Simulation summary

At the DFT (LDA) level, Sb2Sr2CaCu2O8 (No. 139) shows an atomic volume of 13.3 Å3/atom.